Computed values

PBEsol gives Cd substituting for In (next to 1 Al, 5 In and 8 Pd) in Pd4In3Al in P4/mmm (1 in 12) a DOS within ~0.4 eV of EF of 0.323 states/eV per atom. r2SCAN gives a (10-10) film of MgLaCu2 (about 8 Å thick, with Au for the outermost Cu) a DOS within ~0.2 eV of EF of 0.633 states/eV per atom. r2SCAN predicts that the (001) surface plane of AgCsS3 in C2/c, monoclinic (10.3 Å thick) has an E_vac − E_VBM of 4.7 eV. PET-OMat-S (machine-learned potential) gives copper-site tin in stannite CdCu2GeSe4 in I-42m, tetragonal (substituted fraction x = 1/8) a substitution energy E_sub of 1.1 eV. PET-OMat-S (machine-learned potential) gives AlPtTa in F-43m, cubic a longitudinal sound velocity vl (polycrystalline) of 4.616 km/s, a speed of sound (shear waves, polycrystal) of 2.384 km/s and a θD from elastic constants of 300.0 K. WC gives the (001) surface plane of CoGeTe in Pbca, orthorhombic (11.0 Å thick) (remark: doubtful: it includes the strain energy of another functional's geometry) a specific surface energy of 1.1 J m⁻². PBEsol predicts that Rh2SrO6 in P-31m, trigonal has a DOS within ~0.4 eV of EF of 0.757 states/eV per atom, an electron spin polarization in an energy window around EF of 1.00 % and a largest single-site spin moment (m_max) of 0.188 μ_B. PBEsol predicts that BiRuPb2O6 in P2_1/c, monoclinic (remark: not the ground state) has a softest optical mode frequency at q = 0 (negative if unstable) of 36.16 1/cm. PET-OMat-S (machine-learned potential) gives Nb2Ta2SeS11 in Pm, monoclinic (remark: doubtful: it includes the strain energy of another functional's geometry) a Ta4SeS11–Nb4SeS11 mixing energy (Pm endmembers as reference) of 0.747 meV per atom. PBEsol predicts that Ba2Li2PSb in P-6m2, hexagonal has a reciprocal of the direction-averaged inverse hole effective mass of 0.268 m₀, a polycrystalline shear modulus in the Voigt-Reuss-Hill approximation of 26.81 GPa, a Young's modulus E in the Hill approximation of 64.78 GPa, a stiffness matrix element C11 of 77.17 GPa and a stiffness matrix element C12 of 18.82 GPa. AM05 gives MnMgCs2Cl6 in I4/mmm, tetragonal a largest single-site spin moment (m_max) of 4.602 μ_B. r²SCAN+SOC predicts that Se substituting for N (next to 2 Hf, 2 Nb and 2 Ti) in HfTi2NbN4 in Cmmm (1 in 16) (remark: doubtful: it includes the strain energy of another functional's geometry) has a substitution energy E_sub of 4.6 eV. LDA gives a neutral S-on-Te antisite (site 1 of 2) in TeS in P212121 (32-atom cell, S-rich) (remark: doubtful: it includes the strain energy of another functional's geometry) a formation enthalpy of 0.1 eV. PBEsol predicts that the (100) surface plane of RbIO2F2 in Pca2_1, orthorhombic (12.7 Å thick) has an electron affinity χ of 2.3 eV. HSE12s predicts that a sheet of InCrS3 in Cmc21 (1 layer) has a net spin moment of 0.6 Bohr magnetons per atom. PBEsol predicts that phosphorus-site sulfur in In4N2PAs in Pmm2, orthorhombic (substituted fraction x = 1/4) has a calculated HOMO-LUMO gap of 0.000 eV. r2SCAN gives Sc3Y3SiSe3S2 in P1, triclinic a DOS within ~0.4 eV of EF of 0.419 states/eV per atom. PET-OMat-S (machine-learned potential) predicts that Co4Mn8SiGe3 in P-43m, cubic has an atomic volume of 12 Å³/atom. PBEsol gives Co5GeSi4 in P4/m, tetragonal a stiffness matrix element C33 of 344.5 GPa, a stiffness matrix element C44 of 54.58 GPa, a ν (Hill average) of 0.400, a longitudinal sound velocity vl (polycrystalline) of 5.886 km/s, a speed of sound (shear waves, polycrystal) of 2.399 km/s and a θD from elastic constants of 365.9 K. DSH gives Zn2GeSiN4 in Pm, monoclinic a calculated width of the largest electronic gap close to EF of 2.629 eV and a calculated HOMO-LUMO gap of 2.629 eV. PBEsol predicts that the (10-10) surface plane of ZrHf2C2N in P-3m1, trigonal (5.6 Å thick) has a DOS within ~0.2 eV of EF of 0.588 states/eV per atom. PBEsol gives Ir3VCa2 in P6_3/mmc, hexagonal a formation energy from the elements of -0.4 eV/atom. PET-OMAD-S (machine-learned potential) gives SnPb4GeBr12 in C2/m, monoclinic (remark: doubtful: it includes the strain energy of another functional's geometry) a Pb2SnBr6–Pb2GeBr6 mixing energy (R-3m endmembers as reference) of -0.807 meV per atom. HSE06+D3(BJ) predicts that an ultrathin sheet of VZr2Se6 in R-3, rhombohedral (layer number N = 1) (remark: doubtful) has a calculated energy gap of 0.3 eV.